Simulation summary

m-ZrO$_{2}$, C-for-O substitution complexed with a C-for-O substitution, charge -1, spin 1/2, on the O site with 4 Zr at a mean 2.21 Å and the O site with 3 Zr at a mean 2.09 Å, about C1 symmetry, nucleus: Zr with 5 O at 2.04 to 2.51 Å and 2 C at 2.14 to 2.18 Å, 2.18 Å from the atom with the most spin; HSE06 (remark: hardly checked against measurements for such a metal; this charge is never the stable one; much of the isotropic part may be the PAW potential's error; the isotropic part is numerically unsure by about 3 MHz; the orbital term is left out, and may be large; the isotropic part lacks core polarization); isotropic ⁹¹Zr hyperfine coupling a 9.20 MHz
HfZrO$_{4}$ (space group Pc), Sb-for-Hf substitution, polar orthorhombic phase, Hf and Zr in alternate (001) planes, charge 0, spin 1/2, about C1 symmetry, nucleus: Zr with 7 O at 2.05 to 2.31 Å, 3.6 Å from the atom with the most spin; PBEsol on HSE06 geometries (remark: this charge is never the stable one; the isotropic part is numerically unsure by about 3 MHz; the isotropic part lacks core polarization); isotropic ⁹¹Zr hyperfine coupling a 3.19 MHz